First-principles data

SevenNet-l3i5 (machine-learned potential) predicts that trigonal HfSiC₂ (P3m1) (remark: without LO-TO splitting) has a highest zone-center phonon frequency of 896 cm⁻¹.

GGA-PBE predicts that tetragonal RbNaHI (P4mm) (remark: without LO-TO splitting) has a highest zone-center phonon frequency of 749 cm⁻¹.

GGA-PBE gives tetragonal Pb₂ZrTiO₆ (I4mm) (remark: without LO-TO splitting) a highest zone-center phonon frequency of 774 cm⁻¹.

GGA-PBE gives Ba2TaTiO6 (Fm-3m) (remark: without LO-TO splitting) a highest zone-center phonon frequency of 710 cm⁻¹.